Task: estimate the MS2 result for V_{Mg}⁰ (next to 10 Mg and 2 Sb) in Mg14AgSb (space group P-6m2) (supercell of 32 atoms).
Answer: density of states within about 0.4 eV of the Fermi level 0.399 states/eV per atom